Computed values

Calculations on polar orthorhombic (Pca21) Hf0.5Zr0.5O2 with Sc on 3.12% of the cation sites and Ta on 3.12% of the cation sites (stress-free, one quasi-random Hf15Zr15ScTaO64 cell) with DFT-LDA (remark: not checked against measurements) yield an a of 5.192 angstrom, a unit-cell parameter b of 4.990 angstrom and a c-axis length of 5.009 angstrom.
With PBE0-D3(BJ)//ωB97X-D3(BJ), we obtain for the gas-phase protolysis CoCp(CO)2 + HI → CoI(CO)2 + CpH (remark: the same calculation in ωB97M-V missed its lab check on activation energies) an activation enthalpy at 298 K relative to the separated reactants on the triplet surface of 47.2 kJ mol⁻¹.
Calculations on gaseous GaHEt⁺ (singlet, cation of: ethylhydridogallium) with ωB97X-D3(BJ) yield a centre-to-ligand Ga–H distance of 1.529 angstrom, a centre-to-ligand Ga–C distance of 1.916 angstrom and a C–Ga–H valence angle of 179 °.
Calculations on layered hexagonal (held flat) Al0.75Sc0.25N with P on 8.33% of the anion sites (stress-free, one quasi-random Al36Sc12P4N44 cell) with HSE06 on r2SCAN+rVV10 geometries (remark: this method missed its lab check) yield a calculated band gap (counting any defect levels) of 2.10 eV.
With r2SCAN-D4//ωB97X-D3(BJ), we obtain for the gas-phase dissociation AlCpCl2 → AlCpCl + Cl (remark: not checked against measurements) a BDE(0 K) of 4.75 eV.
Calculations on the gas-phase dissociation Ga(C5Me5)Me2 → Ga(C5Me5)Me + CH3 with r2SCAN-D4//ωB97X-D3(BJ) (remark: not checked against measurements) yield a BDE(0 K) of 2.79 eV.
With GGA-PBEsol, we obtain for NbOI$_{2}$-structured monolayer NbOCl$_{2}$ (at +2% biaxial strain, relaxed from a polar start) (remark: not checked against measurements) a lattice constant along the metal-oxygen chain axis of 3.946 Å, a lattice constant along the halogen-bridged axis of 6.783 Å, a vertical distance between the topmost and bottommost atoms of 3.83 angstrom, a metal dimerization (long minus short metal-metal distance across the halogen bridges) of 0.848 Å, an in-plane component of the 2D polarization of 198 pC/m and an effective charge per metal atom averaged over the polar displacement of 9.3 e.
Calculations on the etch step (*N)2(*NH)Ti(NH2) + HF(g) + H2O(g) → (*N)2(*NH)TiF + H2O(g) + NH3(g) (HF replacing NH2, with H2O as the proton's relay; Ti in place of the reacting Si atom) on β-Si3N4(0001) with 6.0 NH2 and 6.0 NH per nm² (1.50 nm² cell) with transition-state theory on HSE06-D3(BJ)//r2SCAN+rVV10 with a CCSD(T) cluster correction (remark: r2SCAN+rVV10 missed its lab check on barriers) yield a decadic logarithm of the barrier-crossing rate constant in s⁻¹ from the adsorbed state at 25 °C of 10.9, a decadic logarithm of the barrier-crossing rate constant in s⁻¹ from the adsorbed state at 250 °C of 11.6 and a decadic logarithm of the barrier-crossing rate constant in s⁻¹ from the adsorbed state at 600 °C of 12.0.
With ωB97M-V//ωB97X-D3(BJ), we obtain for F⁻ formation from gas-phase CoFCl$_{2}$⁻ by neutral loss of CoCl$_{2}$ (remark: not checked against measurements) a dissociation energy (T = 0 K) of 3.71 eV.
With ωB97M-V//ωB97X-D3(BJ), we obtain for dissociative electron attachment to gas-phase CoHF$_{2}$ yielding F⁻ and CoHF (remark: not checked against measurements) a reaction threshold energy from thermochemistry at 0 K of 0.23 eV.
With HSE, we obtain for Mn on In's site in bixbyite In2O3 (space group Ia-3) (charge +1, spin 3/2, on the In site with 6 O at a mean 2.18 Å, about S6 symmetry, nucleus: O with 1 Mn at 1.96 Å and 3 In at 2.21 to 2.28 Å, 1.96 Å from the atom with the most spin, mean of 6 alike) a p-orbital spin population in the atom's PAW sphere of -0.040 electrons.
Calculations on the gas-phase dissociation PHBr⁻ → PBr⁻ + H with ωB97M-V//ωB97X-D3(BJ) (remark: not checked against measurements) yield a dissociation energy (T = 0 K) of 3.37 eV.
With r²SCAN, we obtain for interstitial B at the coincidence interface of B20 CoSi(001) with Ti-terminated TiN(111) (one solute atom per 1.15 nm², matched at 6:15 surface cells, rotated by 0°, TiN strained by 1.5% and -2.4%) (remark: this method missed its lab check; an idealized interface, with no sites tried inside the TiN; the host has moments that may be an artifact; the interface was relaxed in a higher electronic state; the conductor would break within itself first) an effect of solute on work of separation, per solute atom, Rice-Wang (positive = cohesion-enhancing, negative = embrittling), CoSi-side fracture surface carrying the solute of 0.81 eV and a segregation-induced change in W$_{sep}$ per unit area (solute staying on the CoSi fracture surface) of 0.11 J m-2.
Calculations on Al_5 on O-terminated TiN(111), O filling every site of the next N layer (unreacted with the surface) with RPBE (remark: the same calculation in r2SCAN+rVV10 missed its lab check; a larger cell may hold a lower, longer shape; an idealized termination; the flat form isn't level) yield an energy of the heaped or upright form less the flat-lying form of -0.36 eV.
Calculations on free-standing hexagonal BN monolayer with one N atom replaced by SH with rev-vdW-DF2 (remark: the conduction band edge is a weakly bound state; such values missed their lab check) yield a donor ionization energy (+/0) of 4.88 eV and a (0/−) acceptor level below the conduction band of -0.64 eV.
With r2SCAN+rVV10, we obtain for the ligand transfer F* + TiCl4 → Cl* + TiFCl3, which hands Cl to a top Zr atom (originally bonded to 6 F) on (100) surface of β-ZrF$_{4}$ (1.54 nm² cell) (remark: not checked against measurements) an energy of adsorption before the reaction step (negative if bound) of -0.97 eV, an energy of the separated products relative to the separated reactants of 0.04 eV, a reaction energy before product desorption, relative to the separated reactants of -0.60 eV and a desorption energy of the gaseous reaction product of 0.64 eV.
Calculations on the vapor-phase conversion of Co(CH$_{2}$CHCH$_{2}$)(CO)$_{2}$ into CoH(CH$_{2}$CHCH$_{2}$)(OH)(CO)$_{2}$ via H$_{2}$O oxidative addition with transition-state theory with Eckart tunneling on ωB97M-V//ωB97X-D3(BJ) (remark: this method missed its lab check on rates; may be far slower at low pressure) yield a log10(k$_{∞}$/k$_{coll}$) at 100 °C of -25.0, a log10(k$_{∞}$/k$_{coll}$) at 200 °C of -20.7, a log10(k$_{∞}$/k$_{coll}$) at 300 °C of -17.8 and a log10(k$_{∞}$/k$_{coll}$) at 400 °C of -15.8.
With DD-PBE0 on r2SCAN+rVV10 geometries, we obtain for a (111) superlattice of rock-salt MgO and BeO (1 and 1 cation planes in turn, stress-free, space group R32) (remark: not checked against measurements; the rock-salt cell is probably only metastable; the structure is a saddle, not a minimum) a calculated band gap of 8.51 eV.
With PBEsol ΔSCF on r2SCAN geometries, we obtain for interstitial H next to interstitial H in α-SnO (space group P4/nmm) (charge +2, atom: O with 1 H at 0.99 Å, 3 Sn at 2.21 to 2.72 Å and 1 O at 2.72 Å, 1.0 Å from the defect) (remark: such values missed their lab check) an O 1s core-level binding energy shift from the defect-free crystal of 1.73 eV.
Calculations on IrO(acac)(ads) on Ir(111) (acac: acetylacetonate) with r2SCAN+rVV10//rev-vdW-DF2 (remark: the same calculation in rev-vdW-DF2 missed its lab check) yield a ΔE$_{form}$ (ref. Ir(s), CH$_{4}$(g), H$_{2}$O(g), H$_{2}$(g)) of 6.50 eV.
With HSE06 on r2SCAN geometries, we obtain for a Zn atom (neighbours O at 1.94, 1.95 and 1.95 Å; nearest metal Zn at 2.74 Å; 2.08 Å from the defect) at an O vacancy (charge +1; the missing O was bonded to 4 Zn; nearest metals Zn at 2.0 Å, Zn at 2.1 Å, Zn at 2.2 Å, Zn at 3.2 Å and Zn at 3.3 Å) in a-InGaZnO (In:Ga:Zn = 1:1:4) (remark: a learned potential made the glass; this form is never the stable one in HSE06) a s-like net spin within the atom's PAW radius of 0.041 electrons, a p-orbital spin population in the atom's PAW sphere of 0.047 electrons and a net spin of d character in the atom's projector augmented-wave sphere of 0.008 electrons.
Calculations on the reaction OH* + aniline → NHPh* + H2O on hydroxylated monoclinic ZrO2(-111), with 4.5 bridging OH per nm² (1.33 nm² cell) with r2SCAN+rVV10 (remark: not checked against measurements) yield an energy change of reaction from isolated reactants to adsorbed products of -1.19 eV, a reaction energy to the fully separated products, referenced to the separated reactants of 0.06 eV and a reaction energy for desorption of the gaseous product of 1.26 eV.
With LAK + Boltzmann transport with a constant mean free path, we obtain for SrPd2Ge2 (space group I4/mmm) (r2SCAN structure) (remark: not checked against measurements) a transverse ordinary magnetoresistance Δρ/ρ$_{0}$ (three-axis mean, B × mean free path = 100 T·nm) of 1.3 %, a transverse ordinary magnetoresistance Δρ/ρ$_{0}$ (three-axis mean, B × mean free path = 1000 T·nm) of 35 %, a longitudinal orbital magnetoresistance Δρ/ρ at Bℓ = 100 T nm, averaged over three axes of 0.77 % and a longitudinal orbital magnetoresistance Δρ/ρ at Bℓ = 1000 T nm, averaged over three axes of 17 %.
Calculations on gaseous SnF4 (name: tin tetrafluoride) with CCSD(T)//ωB97X-D3(BJ) (remark: not checked against measurements) yield a vertical ionization energy of 15.66 eV, an IE_ad of 14.36 eV, a vertical EA of 1.42 eV, an adiabatic electron affinity (AEA) of 2.32 eV and an anion VDE of 3.95 eV.
Calculations on the dissociation of GaClI into GaI and Cl in the gas phase with r2SCAN-D4//ωB97X-D3(BJ) (remark: not checked against measurements) yield a BDE(0 K) of 2.41 eV.
Calculations on the gas-phase reaction Pt(iPrCp)2 → Pt(iPrCp) + iPrCp with ωB97M(2)//PBE0-D3(BJ) (remark: not checked against measurements) yield a ΔH$_{diss}$(298 K) of the bond of 377.7 kJ mol⁻¹.
With r2SCAN+rVV10, we obtain for polar Pca2₁ Hf$_{0.5}$Zr$_{0.5}$O$_{2}$ containing Mg on 3.12% of cation sites together with compensating O-site vacancies on 1.56% of O sites ((111) film at +1% biaxial strain, one quasi-random Zr16Hf15MgO63 cell) a mean Bader charge on Mg atoms of 1.77 e, a mean Bader charge on Hf atoms of 2.73 e, a mean Bader charge on Zr atoms of 2.69 e and a mean Bader charge on O atoms of -1.36 e.
With r²SCAN, we obtain for one N atom replacing one O atom in amorphous In-Ga-Zn oxide (In:Ga:Zn atomic ratio 5:1:6) (at an O site originally bonded to In at 2.14 Å, In at 2.20 Å, In at 2.21 Å, Fermi level at the conduction band minimum, against ½N2 and ½O2) (remark: a learned potential made the glass; not checked against measurements, and a related check on crystals missed; one site in one model) a ΔE$_{f}$ (charge +1) of 4.69 eV and a ΔE$_{f}$ (charge -1) of 4.56 eV.
Calculations on the gas-phase dissociative electron attachment e⁻ + TaO2Br → TaO2⁻ + Br with ωB97M-V//ωB97X-D3(BJ) (remark: not checked against measurements) yield a reaction threshold energy from thermochemistry at 0 K of 1.63 eV.
With r2SCAN+rVV10, we obtain for isolated Bi atom on defective free-standing ML 1H-MoSe$_{2}$ (one V_Se, upper Se sublayer) (where it lands from above) (remark: this method missed its lab check) a height above the mid-plane of the sheet of 2.12 angstrom.
Calculations on a Na-for-Zn substitution (NaZn) in zincite (ZnO) (charge -1, no free-carrier scattering, averaged over directions) with r2SCAN + T-matrix and Boltzmann transport (remark: this method missed its lab check on dopants that give free carriers; the defect's scattering is probably a little low) yield a lattice thermal conductivity κ$_{L}$ (300 K, 1e17 defects/cm³) of 48.1 W/(m·K), a lattice thermal conductivity at 300 K for a defect concentration of 1 × 10¹⁸ cm⁻³ of 48.0 W/(m·K), a 300 K lattice thermal conductivity at a defect density of 1E19 cm-3 of 47.0 W/(m·K), a phononic thermal conductivity at 300 K with 1 × 10²⁰ defects per cubic centimeter of 39.7 W/(m·K) and a phonon heat conductivity for 1 × 10²¹ defects per cubic centimeter at 300 K of 19.5 W/(m·K).
With transition-state theory on rev-vdW-DF2//r2SCAN+rVV10, we obtain for the reaction O-H* + MoO2Cl2 → O-MoO2Cl* + HCl at a full inhibitor layer of methanesulfonic acid (bound by MeSO3H + OH* → CH3SO3* + H2O; 3.6 per nm²) on a-Al$_{2}$O$_{3}$ (7.2 OH/nm²) (1.11 nm² cell, gas at 10 Pa) (remark: not checked against measurements; one patch of a glass that a learned potential made; the slab has a lower form; with estimated vibrations) a common logarithm of the forward reaction rate coefficient (per second, from the adsorbed state) at 400 °C of -0.9.